DFT results

Q: What does transition-state theory on r²SCAN+rVV10 give for the reaction O-[C4H12NSi]* + Ru(EtCp)2 → O-Ru(EtCp)* + [C4H12NSi]EtCp (Ru(EtCp)2 = bis(ethylcyclopentadienyl)ruthenium) at a full inhibitor layer of bis(dimethylamino)dimethylsilane (bound by SiMe2(NMe2)2 + H* → SiC4H12N* + C2H7N; 1.9 per nm²) on non-crystalline RuO2 skin on Ru(0001) carrying 3.8 OH groups per nm² (native oxide of ruthenium, modelled) (1.57 nm² surface unit cell, gas-phase pressure of 10 Pa) (remark: not checked against measurements; from a constrained structure, not a true saddle; one patch of a glass that a learned potential made; the final products' energy is unknown; with estimated vibrations)?
A: The log₁₀ of the net reaction rate per surface site (s⁻¹) at 150 °C, side reactions ignored is -54.2, the log₁₀ of the net reaction rate per surface site (s⁻¹) at 250 °C, side reactions ignored is -44.0 and the log₁₀ of the net reaction rate per surface site (s⁻¹) at 350 °C, side reactions ignored is -37.0.

Q: What does transition-state theory on HSE06-D3(BJ)//r²SCAN+rVV10 give for the reaction Ru(tmm)(CO)3 → RuC7H6O3* (in which the surface's O-H bond parts; Ru(tmm)(CO)3 = tricarbonyl(trimethylenemethane)ruthenium) at a full inhibitor layer of (dimethylamino)trimethylsilane (bound by SiMe3(NMe2) + H* → SiC3H9* + C2H7N; 2.8 per nm²) on hydroxylated w-ZnO(0001) with 5.6 bridging OH nm⁻² (1.44 nm² surface unit cell, gas-phase pressure of 10 Pa) (remark: not checked against measurements; the polar slab has an unscreened field; the product can fall back, so it assumes a further step that takes 1 s; with estimated vibrations)?
A: The log₁₀ of the net reaction rate per surface site (s⁻¹) at 150 °C, side reactions ignored is -27.8, the log₁₀ of the net reaction rate per surface site (s⁻¹) at 250 °C, side reactions ignored is -25.4 and the log₁₀ of the net reaction rate per surface site (s⁻¹) at 350 °C, side reactions ignored is -23.8.

Task: estimate the transition-state theory on r²SCAN+rVV10 result for the reaction HfCl4 → HfCl3* + Cl* at a full inhibitor layer of phenylphosphonic acid (bound by PhPO3H2 + OH* → PC6H5O3* + H* + H2O; 3.3 per nm²), less one molecule per cell, on amorphous HfO2 with 6.7 OH per nm² (1.19 nm² cell, gas at 10 Pa) (remark: not checked against measurements; in the adsorbed product the ligand only bridges to the surface; one patch of a glass that a learned potential made; the product can fall back, so it assumes a further step that takes 1 s; with estimated vibrations).
Answer: log₁₀ of the net reaction rate per surface site (s⁻¹) at 150 °C, side reactions ignored -6.2, log₁₀ of the net reaction rate per surface site (s⁻¹) at 250 °C, side reactions ignored -5.0 and log₁₀ of the net reaction rate per surface site (s⁻¹) at 350 °C, side reactions ignored -5.7

Task: estimate the transition-state theory on rev-vdW-DF2//r²SCAN+rVV10 result for the reaction HfCp(NMe2)3 → Hf(C5H5)(NMe2)2* + NMe2* (HfCp(NMe2)3 = (cyclopentadienyl)tris(dimethylamido)hafnium) at a full inhibitor layer of 1-octanethiol (bound by OctSH → C8H17S* + ½ H2; 5.7 per nm²) on clean ruthenium (0001) surface (1.57 nm² surface unit cell, gas-phase pressure of 10 Pa) (remark: not checked against measurements; a structure isn't fully relaxed; a surface atom is drawn up, over an unknown barrier; from a constrained structure, not a true saddle; the final products' energy is unknown; the inhibitors move aside, over an unknown barrier; with estimated vibrations).
Answer: log₁₀ of the net reaction rate per surface site (s⁻¹) at 150 °C, side reactions ignored -97.9, log₁₀ of the net reaction rate per surface site (s⁻¹) at 250 °C, side reactions ignored -80.5 and log₁₀ of the net reaction rate per surface site (s⁻¹) at 350 °C, side reactions ignored -68.7

Task: estimate the transition-state theory on optB88-vdW//r²SCAN+rVV10 result for the reaction RuO4 → RuO3* + O* at a full inhibitor layer of 3-hexyne (bound by hexyne → C6H9* + ½ H2; 2.8 per nm²), less one molecule per cell, on bare TiN(100) (1.78 nm² cell, gas at 10 Pa) (remark: not checked against measurements; from a constrained structure, not a true saddle; its electronic state is in doubt; no saddle was found; other bonds change too; with estimated vibrations).
Answer: log₁₀ of the net reaction rate per surface site (s⁻¹) at 150 °C, side reactions ignored 4.3, log₁₀ of the net reaction rate per surface site (s⁻¹) at 250 °C, side reactions ignored 4.3 and log₁₀ of the net reaction rate per surface site (s⁻¹) at 350 °C, side reactions ignored 4.2

Q: What does transition-state theory on r²SCAN+rVV10 give for the reaction MoO2Cl2 → MoOCl2* + O* at a full inhibitor layer of (dimethylamino)dimethyl(octyl)silane (bound by SiMe2(nOct)(NMe2) → SiC12H28N* + ½ H2; 2.6 per nm²) on bare Mo(110) (1.54 nm² cell, gas at 10 Pa) (remark: not checked against measurements; from a constrained structure, not a true saddle; other bonds change too; the adsorbed precursor is ionized, so this holds only at about one per cell; the top may be a constrained point on the way into the layer; with estimated vibrations)?
A: The log₁₀ of the net reaction rate per surface site (s⁻¹) at 250 °C, side reactions ignored is 3.8, the log₁₀ of the net reaction rate per surface site (s⁻¹) at 400 °C, side reactions ignored is 3.0 and the log₁₀ of the net reaction rate per surface site (s⁻¹) at 550 °C, side reactions ignored is 2.4.

Task: estimate the transition-state theory on r²SCAN+rVV10 result for the reaction O-H* + Ru(tmm)(CO)3 → O-Ru(CO)3(tmm·H)* (Ru(tmm)(CO)3 = tricarbonyl(trimethylenemethane)ruthenium) at a full inhibitor layer of (dimethylamino)trimethylsilane (bound by SiMe3(NMe2) + H* → SiC3H9* + C2H7N; 2.3 per nm²), less one molecule per cell, on rutile SnO2(110) bearing 4.7 on-top (terminal) OH and 4.7 bridging OH per square nanometre (1.29 nm² surface unit cell, gas-phase pressure of 10 Pa) (remark: not checked against measurements; sensitive to the slab's thickness; the product can fall back, so it assumes a further step that takes 1 s; with estimated vibrations).
Answer: log₁₀ of the net reaction rate per surface site (s⁻¹) at 150 °C, side reactions ignored -9.2, log₁₀ of the net reaction rate per surface site (s⁻¹) at 250 °C, side reactions ignored -9.4 and log₁₀ of the net reaction rate per surface site (s⁻¹) at 350 °C, side reactions ignored -10.1

Q: What does transition-state theory on r²SCAN+rVV10 give for the reaction MoO2Cl2 → MoO2Cl* + Cl* on bare β-Mo2N(001) (1.44 nm² surface unit cell, gas-phase pressure of 10 Pa) (remark: this method missed its lab check on sticking probabilities; its electronic state is in doubt; r2SCAN+rVV10's magnetism here may be an artefact; the product can fall back, so it assumes a further step that takes 1 s; the slab has a lower form)?
A: The log₁₀ of the net reaction rate per surface site (s⁻¹) at 150 °C, side reactions ignored is -3.4, the log₁₀ of the net reaction rate per surface site (s⁻¹) at 250 °C, side reactions ignored is -2.6, the log₁₀ of the net reaction rate per surface site (s⁻¹) at 350 °C, side reactions ignored is -2.1 and the log₁₀ of the net reaction rate per surface site (s⁻¹) at 450 °C, side reactions ignored is -1.7.

Task: estimate the transition-state theory on r²SCAN+rVV10 result for the reaction Ru(EtCp)2 → C14H17Ru* + H* (by C-H scission, with the H going to the surface's N; Ru(EtCp)2 = bis(ethylcyclopentadienyl)ruthenium) on bare cubic TaN(100), distorted (1.54 nm² surface unit cell, gas-phase pressure of 10 Pa) (remark: this method missed its lab check on sticking probabilities; a structure isn't fully relaxed; the ideal slab's distortion is peculiar to this cell; the product can fall back, so it assumes a further step that takes 1 s; with estimated vibrations).
Answer: log₁₀ of the net reaction rate per surface site (s⁻¹) at 150 °C, side reactions ignored -10.9, log₁₀ of the net reaction rate per surface site (s⁻¹) at 250 °C, side reactions ignored -11.2, log₁₀ of the net reaction rate per surface site (s⁻¹) at 350 °C, side reactions ignored -11.5 and log₁₀ of the net reaction rate per surface site (s⁻¹) at 450 °C, side reactions ignored -11.8

Q: What does transition-state theory on optB88-vdW//r²SCAN+rVV10 give for the reaction MoCp2H2 → C10H11Mo* + H* (by C-H scission; MoCp2H2 = bis(cyclopentadienyl)dihydridomolybdenum) at a full inhibitor layer of aniline (bound by aniline → C6H6N* + ½ H2; 2.7 per nm²) on clean tungsten (110) surface (1.48 nm² surface unit cell, gas-phase pressure of 10 Pa) (remark: not checked against measurements; an unconfirmed saddle; assumes that the H is carried off; the inhibitors move aside, over an unknown barrier; with estimated vibrations)?
A: The log₁₀ of the net reaction rate per surface site (s⁻¹) at 150 °C, side reactions ignored is -5.8, the log₁₀ of the net reaction rate per surface site (s⁻¹) at 250 °C, side reactions ignored is -4.9 and the log₁₀ of the net reaction rate per surface site (s⁻¹) at 350 °C, side reactions ignored is -4.2.

Task: estimate the transition-state theory on optB88-vdW//r²SCAN+rVV10 result for the reaction HfCp(NMe2)3 → C11H22HfN3* + H* (by C-H scission; HfCp(NMe2)3 = (cyclopentadienyl)tris(dimethylamido)hafnium) at a full inhibitor layer of (dimethylamino)dimethyl(octyl)silane (bound by SiMe2(nOct)(NMe2) → SiC12H28N* + ½ H2; 1.3 per nm²), less one molecule per cell, on clean copper (111) surface (1.48 nm² surface unit cell, gas-phase pressure of 10 Pa) (remark: not checked against measurements; assumes that the H is carried off; with estimated vibrations).
Answer: log₁₀ of the net reaction rate per surface site (s⁻¹) at 150 °C, side reactions ignored 4.1, log₁₀ of the net reaction rate per surface site (s⁻¹) at 250 °C, side reactions ignored 4.1 and log₁₀ of the net reaction rate per surface site (s⁻¹) at 350 °C, side reactions ignored 4.0

Q: What does transition-state theory on ωB97M-V//r²SCAN+rVV10 give for the reaction O-H* + MoO2Cl2 → O-MoO2Cl* + HCl at a full inhibitor layer of phenylphosphonic acid (bound by PhPO3H2 + OH* → PC6H6O3* + H2O; 3.4 per nm²) on amorphous SiO2 with 4.1 OH/nm² (1.45 nm² surface unit cell, gas-phase pressure of 10 Pa) (remark: not checked against measurements; a higher saddle may lie on the way; a surface atom is drawn up, over an unknown barrier; an unconfirmed saddle; one patch of a glass that a learned potential made; the slab has a lower form; with estimated vibrations)?
A: The log₁₀ of the net reaction rate per surface site (s⁻¹) at 250 °C, side reactions ignored is -12.3, the log₁₀ of the net reaction rate per surface site (s⁻¹) at 400 °C, side reactions ignored is -9.8 and the log₁₀ of the net reaction rate per surface site (s⁻¹) at 550 °C, side reactions ignored is -8.1.

Task: estimate the transition-state theory on rev-vdW-DF2//r²SCAN+rVV10 result for the reaction Hf(MeCp)2Me2 → Hf(MeCp)Me2* + MeCp* (Hf(MeCp)2Me2 = dimethylbis(methylcyclopentadienyl)hafnium) on clean cobalt (0001) surface (1.47 nm² surface unit cell, gas-phase pressure of 10 Pa) (remark: this method missed its lab check on sticking probabilities; crowded by its periodic images; from a constrained structure, not a true saddle; with estimated vibrations).
Answer: log₁₀ of the net reaction rate per surface site (s⁻¹) at 150 °C, side reactions ignored -0.9, log₁₀ of the net reaction rate per surface site (s⁻¹) at 250 °C, side reactions ignored -1.3, log₁₀ of the net reaction rate per surface site (s⁻¹) at 350 °C, side reactions ignored -1.5 and log₁₀ of the net reaction rate per surface site (s⁻¹) at 450 °C, side reactions ignored -1.6

Task: estimate the transition-state theory on optB88-vdW//r²SCAN+rVV10 result for the reaction Ru(acac)2(CO)2 → RuC12H14O6* (in which its C bonds to the surface's O; Ru(acac)2(CO)2 = bis(acetylacetonato)dicarbonylruthenium) on hydroxylated (-111) surface of monoclinic ZrO2, with 4.5 bridging OH groups per nm² (1.33 nm² surface unit cell, gas-phase pressure of 10 Pa) (remark: r2SCAN+rVV10 missed its lab check on sticking probabilities; crowded by its periodic images; includes a rearrangement of the surface; the adsorbed molecule has a nearly broken bond; the saddle may be that of another motion; with estimated vibrations).
Answer: log₁₀ of the net reaction rate per surface site (s⁻¹) at 150 °C, side reactions ignored -19.9, log₁₀ of the net reaction rate per surface site (s⁻¹) at 250 °C, side reactions ignored -13.4, log₁₀ of the net reaction rate per surface site (s⁻¹) at 350 °C, side reactions ignored -10.2 and log₁₀ of the net reaction rate per surface site (s⁻¹) at 450 °C, side reactions ignored -9.2

Q: What does transition-state theory on optB88-vdW//r²SCAN+rVV10 give for the reaction O-[C4H12NSi]* + MoO2(acac)2 → O-MoO(acac)2(O[C4H12NSi])* (MoO2(acac)2 = bis(acetylacetonato)dioxomolybdenum) at a full inhibitor layer of bis(dimethylamino)dimethylsilane (bound by SiMe2(NMe2)2 + H* → SiC4H12N* + C2H7N; 1.8 per nm²) on amorphous Al2O3 with 7.2 OH/nm² (1.11 nm² surface unit cell, gas-phase pressure of 10 Pa) (remark: not checked against measurements; crowded by its periodic images; one patch of a glass that a learned potential made; the slab has a lower form; with estimated vibrations)?
A: The log₁₀ of the net reaction rate per surface site (s⁻¹) at 150 °C, side reactions ignored is -23.3, the log₁₀ of the net reaction rate per surface site (s⁻¹) at 250 °C, side reactions ignored is -19.7 and the log₁₀ of the net reaction rate per surface site (s⁻¹) at 350 °C, side reactions ignored is -17.3.

Task: estimate the transition-state theory on optB88-vdW//r²SCAN+rVV10 result for the reaction O-H* + Ru(tmm)(CO)3 → O-Ru(CO)3(tmm·H)* (Ru(tmm)(CO)3 = tricarbonyl(trimethylenemethane)ruthenium) at a full inhibitor layer of aniline (bound by aniline + OH* → C6H6N* + H2O; 4.3 per nm²) on amorphous InGaZnO4 with 6.9 OH/nm² (1.16 nm² surface unit cell, gas-phase pressure of 10 Pa) (remark: not checked against measurements; from a constrained structure, not a true saddle; one patch of a glass that a learned potential made; the final products' energy is unknown; the slab has a lower form; with estimated vibrations).
Answer: log₁₀ of the net reaction rate per surface site (s⁻¹) at 150 °C, side reactions ignored -35.3, log₁₀ of the net reaction rate per surface site (s⁻¹) at 250 °C, side reactions ignored -28.7 and log₁₀ of the net reaction rate per surface site (s⁻¹) at 350 °C, side reactions ignored -24.2